DFT results

At the RPBE//r²SCAN+rVV10 level, a neutral S atom on Si's site in H-passivated Si(001)-(2×1) with +3.0% biaxial in-plane strain (cell cross-section 2.51 nm² parallel to the surface) (remark: r2SCAN+rVV10 missed its lab check; may include the trapping of the dopant's carrier) shows a surface-layer segregation energy, referenced to the ninth layer, negative if favourable of 0.35 eV, a segregation energy from layer 9 to layer 3 (beneath a dimer row), negative if favorable of -0.19 eV, a ΔE_seg (L9 → L4, sub-dimer-row site), <0 favourable of 0.04 eV and an E_seg from the 9th to the 1st (top) atomic layer with that site's H going to the gas as ½ H₂, negative if favorable of -1.24 eV.